{"formula": "silicon nitride wet-etch step in which aqueous H3O⁺ breaks the Si-N bond of the model cluster SiF3-N(SiH3)2 by acid hydrolysis", "case": "6 added explicit waters, c(etchant) = 1 mol/L, along the associative path", "xc": "PBE0-D3(BJ)/SMD//B3LYP-D4", "remark": "this method missed its lab check; the change with temperature is unreliable; probably too high, as the hydronium must stay beside the bond; ωB97M-V's Si-N barriers are far below those from measured etch rates", "decadic logarithm of the Eyring–Polanyi rate per bond in s⁻¹ at 80 °C with etchant at 1 mol dm⁻³": 5.0, "decadic logarithm of the Eyring–Polanyi rate per bond in s⁻¹ at 160 °C with etchant at 1 mol dm⁻³": 4.7}
{"formula": "HF/HCl cleavage of the Si-O bond in Si(OH)F2-OH in water", "case": "associative reaction path, 1 M etchant as a preformed complex, 3 added explicit waters", "xc": "DLPNO-CCSD(T)/CBS//B3LYP-D4 plus ωB97M-V/SMD solvation", "remark": "this method missed its lab check; the change with temperature is unreliable", "log10 of the Eyring rate constant per bond (s⁻¹) at 80 °C and 1 M preassociated etchant": 5.0}
{"formula": "Si–Si bond cleavage in the silicon cluster model SiH3-SiH3 by NH2O⁻ in aqueous solution", "case": "3 added explicit waters, c(etchant) = 1 mol/L, along the associative path", "xc": "r2SCAN-D4/SMD//B3LYP-D4", "remark": "this method missed its lab check; the change with temperature is unreliable", "decadic logarithm of the Eyring–Polanyi rate per bond in s⁻¹ at 80 °C with etchant at 1 mol dm⁻³": 4.2}
{"formula": "the aqueous cleavage of the Si-O bond of Si(OSiH3)(OH)2-OH (a cluster model of SiO2) by two HF", "case": "3 further explicit waters, etchant at 1 mol/L, its parts already together, associative path", "xc": "LC-ωPBE-D3(BJ)/SMD//B3LYP-D4", "remark": "this method missed its lab check; the change with temperature is unreliable", "log10 of the Eyring rate constant per bond (s⁻¹) at 80 °C and 1 M preassociated etchant": 1.9}
{"formula": "aqueous cleavage of the Si-O bond of Si(SiH3)3-OH (a cluster model of silicon) by OH⁻", "case": "3 added explicit waters, c(etchant) = 1 mol/L, along the associative path", "xc": "DLPNO-CCSD(T)/CBS//B3LYP-D4 plus ωB97M-V/SMD solvation", "remark": "this method missed its lab check; the change with temperature is unreliable", "decadic logarithm of the Eyring–Polanyi rate per bond in s⁻¹ at 80 °C with etchant at 1 mol dm⁻³": 3.1}
{"formula": "cleavage of Si-O in Si(CH2NH2)(OH)2-OSiH3 by H3PO4 in water, Si(CH2NH2)(OH)2-OSiH3 being a cluster model of either a low-k film or a silane monolayer", "case": "3 added explicit waters, c(etchant) = 1 mol/L, along the associative path", "xc": "PBE0-D3(BJ)/SMD//B3LYP-D4", "remark": "this method missed its lab check; the change with temperature is unreliable", "decadic logarithm of the Eyring–Polanyi rate per bond in s⁻¹ at 80 °C with etchant at 1 mol dm⁻³": 4.9, "decadic logarithm of the Eyring–Polanyi rate per bond in s⁻¹ at 160 °C with etchant at 1 mol dm⁻³": 6.2}
{"formula": "aqueous oxidation of the Ge-Ge bond of GeH3-GeH3 (a cluster model of germanium) by H2O2 with HF", "case": "concerted oxidation pathway, 3 extra explicit waters, 1 mol L⁻¹ pre-associated etchant", "xc": "LC-ωPBE-D3(BJ)/SMD//B3LYP-D4", "remark": "this method missed its lab check; the change with temperature is unreliable; B3LYP-D4 and ωB97M-V disagree, so the saddle may be misplaced; ωB97M-V's barriers for Ge and SiGe are far above those from measured etch rates", "log10 of the Eyring rate constant per bond (s⁻¹) at 80 °C and 1 M preassociated etchant": -17.5}
{"formula": "silicon nitride wet-etch step in which aqueous H3O⁺ breaks the Si-N bond of the model cluster Si(NH2)2(OH)-NHSiH3 by acid hydrolysis", "case": "1 additional explicit water molecule(s), etchant 1 mol/L, associative pathway", "xc": "LC-ωPBE-D3(BJ)/SMD//B3LYP-D4", "remark": "this method missed its lab check; the change with temperature is unreliable; probably overstates the barrier, as another protonated group would leave first; with so few waters the barrier may be far off; ωB97M-V's Si-N barriers are far below those from measured etch rates", "decadic logarithm of the Eyring–Polanyi rate per bond in s⁻¹ at 80 °C with etchant at 1 mol dm⁻³": -1.2, "decadic logarithm of the Eyring–Polanyi rate per bond in s⁻¹ at 160 °C with etchant at 1 mol dm⁻³": 1.1}
{"formula": "acid hydrolysis of the In–As bond in the InAs cluster model In(OH)2(H2O)-AsH2 by aqueous H3O⁺", "case": "with 6 extra water molecules treated explicitly, 1 mol L⁻¹ etchant, via hydrolysis", "xc": "PBE0-D3(BJ)/SMD//B3LYP-D4", "remark": "this method missed its lab check; the change with temperature is unreliable; the metal has fewer neighbors than in many solids, so may react far more easily than its film; the metal may hold too few waters; ωB97M-V's barriers on metals are below measured ones", "decadic logarithm of the Eyring–Polanyi rate per bond in s⁻¹ at 80 °C with etchant at 1 mol dm⁻³": 0.4, "decadic logarithm of the Eyring–Polanyi rate per bond in s⁻¹ at 160 °C with etchant at 1 mol dm⁻³": 2.6}
{"formula": "the aqueous cleavage of the Nb-N bond of NbO(OH)2-NHNbO(OH)2 (a cluster model of the oxidised surface of a nitride of Nb) by HCl", "case": "3 further explicit waters, etchant at 1 mol/L, its parts already together, a path on which the metal first binds the new group", "xc": "r2SCAN-D4/SMD//B3LYP-D4", "remark": "this method missed its lab check; the change with temperature is unreliable; the metal has fewer neighbors than in many solids, so may react far more easily than its film; the metal may hold too few waters; ωB97M-V's barriers on metals are below measured ones; forms with a further bridge, which can be much lower, were left out", "log10 of the Eyring rate constant per bond (s⁻¹) at 80 °C and 1 M preassociated etchant": 8.1}
{"formula": "neutral Ge–S bond hydrolysis in GeH2(OH)–SGeH3 (GeS2 cluster model) in water", "case": "+3 explicit H2O, pure H2O, associative", "xc": "ωB97M-V/C-PCM//B3LYP-D4", "remark": "this method missed its lab check; rough, as its top isn't a saddle", "log₁₀(k_TST/s⁻¹) per bond (pure H₂O, 25 °C)": -3.1}
{"formula": "aqueous Si–N bond breaking in Si(OH)F2–NHSiH3 (model cluster for silicon nitride) by the HO2⁻ ion without breaking its O–O bond", "case": "3 added explicit waters, c(etchant) = 1 mol/L, along the associative path", "xc": "LC-ωPBE-D3(BJ)/SMD//B3LYP-D4", "remark": "this method missed its lab check; the change with temperature is unreliable; a deeper minimum may come first, from which it would be higher; ωB97M-V's Si-N barriers are far below those from measured etch rates", "decadic logarithm of the Eyring–Polanyi rate per bond in s⁻¹ at 80 °C with etchant at 1 mol dm⁻³": 6.1}
{"formula": "reaction of H3PO4 with NbO(OH)2–ONbO(OH)2 (model compound for Nb2O5) that cleaves the Nb–O linkage in aqueous solution", "case": "with 3 extra explicit water molecules and 1 M etchant, route where the new group first attaches to the metal", "xc": "PBE0-D3(BJ)/SMD//B3LYP-D4", "remark": "this method missed its lab check; the change with temperature is unreliable; the metal has fewer neighbors than in many solids, so may react far more easily than its film; the metal may hold too few waters; ωB97M-V's barriers on metals are below measured ones; forms with a further bridge, which can be much lower, were left out", "decadic logarithm of the Eyring–Polanyi rate per bond in s⁻¹ at 80 °C with etchant at 1 mol dm⁻³": 8.2, "decadic logarithm of the Eyring–Polanyi rate per bond in s⁻¹ at 160 °C with etchant at 1 mol dm⁻³": 8.9}
{"formula": "the aqueous oxidation of the Ge-Si bond of Ge(SiH3)(OH)2-SiH3 (a cluster model of SiGe) by H2O2 with NH3", "case": "3 further explicit waters, etchant at 1 mol/L, its parts already together, multistep oxidation", "xc": "PBE0-D3(BJ)/SMD//B3LYP-D4", "remark": "this method missed its lab check; the change with temperature is unreliable; ωB97M-V's barriers for Ge and SiGe are far above those from measured etch rates", "log10 of the Eyring rate constant per bond (s⁻¹) at 80 °C and 1 M preassociated etchant": 3.4}
{"formula": "Si-Si back-bond oxidation of edge SiH(OH)-Si on an H-saturated Si10 cluster mimicking a (100) silicon face, by H2O2 and NH3 in water", "case": "microsolvated by 3 additional waters, 1 M etchant with its components preassociated, oxidation via a stepwise route", "xc": "r2SCAN-D4/SMD//B3LYP-D4", "remark": "this method missed its lab check; the change with temperature is unreliable", "log10 of the Eyring rate constant per bond (s⁻¹) at 80 °C and 1 M preassociated etchant": 5.3}
{"formula": "aqueous-phase scission of the scandium–oxygen bond in Sc(OH)2(H2O)-OSc(OH)2(H2O) (a molecular model for Sc2O3) by the F⁻ ion", "case": "with 3 extra explicit water molecules and 1 M etchant, route where the new group first attaches to the metal", "xc": "ωB97M-V/C-PCM//B3LYP-D4", "remark": "this method missed its lab check; the change with temperature is unreliable; the metal has fewer neighbors than in many solids, so may react far more easily than its film; the metal may hold too few waters; ωB97M-V's barriers on metals are below measured ones; forms with a further bridge, which can be much lower, were left out", "decadic logarithm of the Eyring–Polanyi rate per bond in s⁻¹ at 80 °C with etchant at 1 mol dm⁻³": 8.2}
{"formula": "aqueous oxidation of the Si-P bond of SiH2(OH)-PH2 (a cluster model of phosphorus-doped silicon) by H2O2 with F⁻", "case": "microsolvated by 3 additional waters, 1 M etchant with its components preassociated, oxidation via a stepwise route", "xc": "DLPNO-CCSD(T)/CBS//B3LYP-D4 plus ωB97M-V/SMD solvation", "remark": "this method missed its lab check; the change with temperature is unreliable", "log10 of the Eyring rate constant per bond (s⁻¹) at 80 °C and 1 M preassociated etchant": 1.2}
{"formula": "neutral Ge–Si bond hydrolysis in GeH2(SiH3)–SiH3 (SiGe cluster model) in water", "case": "1 additional explicit water molecule(s), neat water, direct mechanism without adduct", "xc": "LC-ωPBE-D3(BJ)/SMD//B3LYP-D4", "remark": "this method missed its lab check; the change with temperature is unreliable; ωB97M-V's barriers for Ge and SiGe are far above those from measured etch rates", "log₁₀(k_TST/s⁻¹) per bond (pure H₂O, 80 °C)": -21.1, "log₁₀(k_TST/s⁻¹) per bond (pure H₂O, 160 °C)": -15.9}
{"formula": "aqueous scission of the silicon–oxygen bond in Si(OSiH3)3-OH (a molecular model for SiO2) by H3PO4 in the presence of H3O⁺", "case": "associative reaction path, 1 M etchant as a preformed complex, 3 added explicit waters", "xc": "ωB97M-V/C-PCM//B3LYP-D4", "remark": "this method missed its lab check; the change with temperature is unreliable", "log10 of the Eyring rate constant per bond (s⁻¹) at 80 °C and 1 M preassociated etchant": -0.4, "log10 of the Eyring rate constant per bond (s⁻¹) at 160 °C and 1 M preassociated etchant": 0.0}
{"formula": "the aqueous cleavage of the Si-H bond of Si(OSiH3)2(SiH3)-H (a cluster model of silicon's native oxide) by water (helped by H3PO4)", "case": "3 further explicit waters, etchant at 1 mol/L, associative path", "xc": "PBE0-D3(BJ)/SMD//B3LYP-D4", "remark": "this method missed its lab check; the change with temperature is unreliable", "decadic logarithm of the Eyring–Polanyi rate per bond in s⁻¹ at 80 °C with etchant at 1 mol dm⁻³": -2.6, "decadic logarithm of the Eyring–Polanyi rate per bond in s⁻¹ at 160 °C with etchant at 1 mol dm⁻³": -1.9}
{"formula": "Si-O bond-breaking step in the aqueous etch of Si(CH3)2(OH)-OSiH3 (low-k organosilicate glass cluster model) by two HF", "case": "associative reaction path, 1 M etchant as a preformed complex, 3 added explicit waters", "xc": "r2SCAN-D4/SMD//B3LYP-D4", "remark": "this method missed its lab check; the change with temperature is unreliable", "log10 of the Eyring rate constant per bond (s⁻¹) at 80 °C and 1 M preassociated etchant": 0.8}
{"formula": "Sn-O bond breaking by H2O2(aq), without O-O scission, in SnO2 modeled as a Sn(OH)3-OSn(OH)3 cluster", "case": "with 3 extra explicit water molecules and 1 M etchant, route where the new group first attaches to the metal", "xc": "ωB97M-V/C-PCM//B3LYP-D4", "remark": "this method missed its lab check; the change with temperature is unreliable; the metal has fewer neighbors than in many solids, so may react far more easily than its film; the metal may hold too few waters; ωB97M-V's barriers on metals are below measured ones; forms with a further bridge, which can be much lower, were left out", "decadic logarithm of the Eyring–Polanyi rate per bond in s⁻¹ at 80 °C with etchant at 1 mol dm⁻³": 6.9}
{"formula": "aqueous-phase acidic Si–F hydrolysis with H3O⁺ in a Si(SiH3)3–F cluster representing silicon after halogen etching", "case": "4 added explicit waters, c(etchant) = 1 mol/L, along the associative path", "xc": "ωB97M-V/C-PCM//B3LYP-D4", "remark": "this method missed its lab check; the change with temperature is unreliable; rough, as its top isn't a saddle; probably too high, as the hydronium must stay beside the bond", "decadic logarithm of the Eyring–Polanyi rate per bond in s⁻¹ at 80 °C with etchant at 1 mol dm⁻³": -1.4, "decadic logarithm of the Eyring–Polanyi rate per bond in s⁻¹ at 160 °C with etchant at 1 mol dm⁻³": -0.2}
{"formula": "low-k OSG Si-O scission by HF with H3PO4 (aqueous, cluster model Si(OSiH3)(CH3)2-OSiH3)", "case": "associative reaction path, 1 M etchant as a preformed complex, 3 added explicit waters", "xc": "PBE0-D3(BJ)/SMD//B3LYP-D4", "remark": "this method missed its lab check; the change with temperature is unreliable", "log10 of the Eyring rate constant per bond (s⁻¹) at 80 °C and 1 M preassociated etchant": -1.9, "log10 of the Eyring rate constant per bond (s⁻¹) at 160 °C and 1 M preassociated etchant": -1.1}